First-principles data

Formula, Case, Method, Remark, "Forward barrier Ea,fwd, referenced to the adsorbed reactant [eV]", "Transition-state level on the energy profile, with the gas-phase reactant as zero [eV]"
the reaction Pt(CH3)2(cod)* → Pt(cyclo[CH2CH2CHCHCH2CHCHCH])(CH3)2* + H* on Si-terminated PtSi(011) (axes b < a < c), "cod: 1,5-cyclooctadiene", optB88-vdW//rev-vdW-DF2, the same calculation in rev-vdW-DF2 missed its lab check; it probably has a faster way to split, 1.43, -0.70